The reaction Ru(tmm)(CO)3 → Ru(tmm)(CO)2* + CO* (Ru(tmm)(CO)3 = tricarbonyl(trimethylenemethane)ruthenium) at a full inhibitor layer of pinacolborane (bound by HBpin → HBpin*; 2.2 per nm²), less one molecule per cell, on clean (100) surface of TiN (at a gas pressure of 10 Pa, in a 1.78 nm² simulation cell) was studied in transition-state theory on optB88-vdW//r2SCAN+rVV10 (remark: not checked against measurements; an unconfirmed saddle; its electronic state is in doubt; the inhibitors move aside, over an unknown barrier; the product can fall back, so it assumes a further step that takes 1 s; with estimated vibrations), where its log10 of the net rate per site in s⁻¹, ignoring competing reactions (150 °C) equals 3.9, its log10 of the net rate per site in s⁻¹, ignoring competing reactions (250 °C) equals 1.2 and its log10 of the net rate per site in s⁻¹, ignoring competing reactions (350 °C) equals -1.2.
The reaction O-H* + HfCl4 → O-HfCl3* + HCl at a full inhibitor layer of pinacolborane (bound by HBpin + H* → BC6H12O2* + H2; 3.3 per nm²) on amorphous HfO$_2$ surface with an OH density of 6.7 nm⁻² (at a gas pressure of 10 Pa, in a 1.19 nm² simulation cell) was studied in transition-state theory on r2SCAN+rVV10 (remark: not checked against measurements; from a constrained structure, not a true saddle; includes a rearrangement of the surface; one patch of a glass that a learned potential made; other bonds change too; the separated products may be too high; the true top may be higher; with estimated vibrations), where its log10 of the net rate per site in s⁻¹, ignoring competing reactions (150 °C) equals -17.5, its log10 of the net rate per site in s⁻¹, ignoring competing reactions (250 °C) equals -14.4 and its log10 of the net rate per site in s⁻¹, ignoring competing reactions (350 °C) equals -12.3.
The reaction Ru(EtCp)2 → C14H17Ru* + H* (by C-H scission; Ru(EtCp)2 = bis(ethylcyclopentadienyl)ruthenium) at a full inhibitor layer of bis(dimethylamino)dimethylsilane (bound by SiMe2(NMe2)2 + H* → SiC4H12N* + C2H7N; 2.0 per nm²), less one molecule per cell, on native oxide of molybdenum, modeled as amorphous MoO$_3$ with 4.1 OH per nm² (at a gas pressure of 10 Pa, in a 1.46 nm² simulation cell) was studied in transition-state theory on rev-vdW-DF2//r2SCAN+rVV10 (remark: not checked against measurements; from a constrained structure, not a true saddle; one patch of a glass that a learned potential made; the adsorbed precursor is ionized, so this holds only at about one per cell; the product can fall back, so it assumes a further step that takes 1 s; with estimated vibrations), where its log10 of the net rate per site in s⁻¹, ignoring competing reactions (150 °C) equals -12.5, its log10 of the net rate per site in s⁻¹, ignoring competing reactions (250 °C) equals -12.8 and its log10 of the net rate per site in s⁻¹, ignoring competing reactions (350 °C) equals -13.0.
Within transition-state theory on r2SCAN+rVV10, the reaction C2F3O2* + H2 → CF3COOH + H* at a full inhibitor layer of CF3COOH (bound by CF3COOH → C2O2F3* + ½ H2; 6.1 per nm²) on clean Cu(111) surface (at a gas pressure of 10 Pa, in a 1.48 nm² simulation cell) (remark: this method missed its lab check on layers' densities and losses) is found to have a log10 of the net rate per site in s⁻¹, ignoring competing reactions (150 °C) of -5.9, a log10 of the net rate per site in s⁻¹, ignoring competing reactions (250 °C) of -4.3, a log10 of the net rate per site in s⁻¹, ignoring competing reactions (350 °C) of -3.2 and a log10 of the net rate per site in s⁻¹, ignoring competing reactions (450 °C) of -2.4.
The reaction Ge-H* + Si2H6 → Ge-SiH2(SiH3)* + H2 on H-passivated Ge(100)-2×1 with each dimer atom bonded to one H (at a gas pressure of 10 Pa, in a 1.28 nm² simulation cell) was studied in transition-state theory on r2SCAN+rVV10 (remark: this method missed its lab check on sticking probabilities; other bonds change too), where its log10 of the net rate per site in s⁻¹, ignoring competing reactions (150 °C) equals -16.3, its log10 of the net rate per site in s⁻¹, ignoring competing reactions (250 °C) equals -12.9, its log10 of the net rate per site in s⁻¹, ignoring competing reactions (350 °C) equals -10.5 and its log10 of the net rate per site in s⁻¹, ignoring competing reactions (450 °C) equals -8.7.
The reaction [C6H5O]* + Ru(EtCp)2 → EtCp* + [C6H5O]Ru(EtCp) (Ru(EtCp)2 = bis(ethylcyclopentadienyl)ruthenium) at a full inhibitor layer of phenol (bound by phenol → C6H5O* + H*; 1.7 per nm²), less one molecule per cell, on a-Si$_3$N$_4$ surface bearing 4.3 NH$_2$ groups and 4.3 NH groups per nm² (at a gas pressure of 10 Pa, in a 1.16 nm² simulation cell) was studied in transition-state theory on r2SCAN+rVV10 (remark: not checked against measurements; from a constrained structure, not a true saddle; its edge-sharing tetrahedra may be unusually reactive; one patch of a glass that a learned potential made; the final products' energy is unknown; the slab has a lower form; with estimated vibrations), where its log10 of the net rate per site in s⁻¹, ignoring competing reactions (150 °C) equals -53.1, its log10 of the net rate per site in s⁻¹, ignoring competing reactions (250 °C) equals -43.2 and its log10 of the net rate per site in s⁻¹, ignoring competing reactions (350 °C) equals -36.5.
Within transition-state theory on rev-vdW-DF2//r2SCAN+rVV10, the reaction MoO2Br2 → MoOBr2* + O* on uncovered cubic TaN(100) in a distorted form (at a gas pressure of 10 Pa, in a 1.54 nm² simulation cell) (remark: this method missed its lab check on sticking probabilities; a higher saddle may lie on the way; a structure isn't fully relaxed; its electronic state is in doubt; other bonds change too; the ideal slab's distortion is peculiar to this cell; the product can fall back, so it assumes a further step that takes 1 s; the product is barely a minimum; the saddle may be that of another motion; with estimated vibrations) is found to have a log10 of the net rate per site in s⁻¹, ignoring competing reactions (150 °C) of -12.7, a log10 of the net rate per site in s⁻¹, ignoring competing reactions (250 °C) of -10.2, a log10 of the net rate per site in s⁻¹, ignoring competing reactions (350 °C) of -8.4 and a log10 of the net rate per site in s⁻¹, ignoring competing reactions (450 °C) of -7.2.
Within transition-state theory on HSE06-D3(BJ)//r2SCAN+rVV10, the reaction O-H* + HfCl4 → O-HfCl3* + HCl at a full inhibitor layer of 3-hexyne (bound by hexyne + H* → C6H11*; 2.7 per nm²), less one molecule per cell, on amorphous WO$_3$ with 4.1 OH/nm² (model of the native oxide on W) (at a gas pressure of 10 Pa, in a 1.46 nm² simulation cell) (remark: not checked against measurements; one patch of a glass that a learned potential made; with estimated vibrations) is found to have a log10 of the net rate per site in s⁻¹, ignoring competing reactions (150 °C) of 3.5, a log10 of the net rate per site in s⁻¹, ignoring competing reactions (250 °C) of 3.0 and a log10 of the net rate per site in s⁻¹, ignoring competing reactions (350 °C) of 2.6.